Q: What does the study of a defect in HSE06 (on r2SCAN+rVV10's structures) give for As_{Ge} in GeSi₂Se₆ in No. 72?
A: The dopant donor level below the conduction-band bottom, by HSE06 is 1.35 eV, the defect's acceptor level by HSE06, above the valence-band top is 1.49 eV and the defect's deepest level by HSE06, from the nearer band edge is 0.93 eV.

Task: estimate the the study of a defect in HSE06 (on r2SCAN's structures) result for F_{O} in Ra₂Ti₃Ta₄O₁₈ in No. 14.
Answer: dopant donor level below the conduction-band bottom, by HSE06 0.51 eV and defect's deepest level by HSE06, from the nearer band edge 0.51 eV